formula  symmetry  method  V/N [A^3/atom]
LaPtCuGa₂  P4/nmm  r²SCAN  19